Simulation summary

Formula; System; Functional; Remark; Thermochemical threshold energy at 0 K [eV]
electron-impact ion-pair formation of La⁺ and Cl⁻ from gas-phase LaCl; -; r²SCAN-D4//ωB97X-D3(BJ); "not checked against measurements; a ground state's spin is unsure; an atom's spin-orbit lowering may be too small"; 7.07
gas-phase dissociative electron attachment e⁻ + AlMe3(NCMe) → AlMe2(NCMe)⁻ + CH3; NCMe: acetonitrile; B2GP-PLYP-D3(BJ)//ωB97X-D3(BJ); not checked against measurements; 2.68
the gas-phase dissociative electron attachment e⁻ + Ta(NtBu)Br → TaBr + NtBu⁻; -; PBE0-D3(BJ)//ωB97X-D3(BJ); "not checked against measurements; includes a large, rough spin-orbit shift; a ground state's spin is unsure"; 5.83
dissociative ionization of gas-phase CFBrI2 by electron impact to give CFBrI⁺ + I + 2e⁻; -; CCSD(T)//ωB97X-D3(BJ); -; 9.63
CFI⁻ formation by electron attachment to gas-phase CFBrI with loss of a neutral bromine atom; -; r²SCAN-D4//ωB97X-D3(BJ); not checked against measurements; 0.53
gas-phase dissociative electron attachment e⁻ + CuEt → Cu + C2H5⁻; -; CCSD(T)//ωB97X-D3(BJ); not checked against measurements; 2.54
gas-phase dissociative ionization e⁻ + Sc(vinyl)Cl2 → Sc(vinyl)Cl + Cl⁺ + 2 e⁻; -; CCSD(T)//ωB97X-D3(BJ); not checked against measurements; 18.27
gas-phase dissociative ionization e⁻ + InH(NMe2)2 → InH(NMe2) + NMe2⁺ + 2 e⁻; -; B2GP-PLYP-D3(BJ)//ωB97X-D3(BJ); "not checked against measurements; a ground state's spin is unsure; the ion is taken intact, though it has a lower isomer"; 11.32